Computed values

[r²SCAN] InAl3AsBi3 (space group R3m), on the lattice of InAl3AsSb3: density of states within about 0.2 eV of the Fermi level = 0.039 states/eV per atom
[LDA] MoRh2Zn (space group I4/mmm), on the lattice of TaRh2Zn: density of states within about 0.2 eV of the Fermi level = 1.007 states/eV per atom, mean Fermi velocity = 2.768 10⁵ m/s
[HSEsol] ordered Ge₀.₅Si₁.₅C₃ (space group Cm): density of states within about 0.2 eV of the Fermi level = 0.107 states/eV per atom
[GGA-PBEsol] L12 TaCo₃, -0.75% equibiaxial strain in (001): density of states within about 0.2 eV of the Fermi level = 0.962 states/eV per atom, mean Fermi velocity = 2.586 10⁵ m/s, energy relative to the unstrained cell = 1.723 meV/atom, mean in-plane stress, positive in tension = -3.247 GPa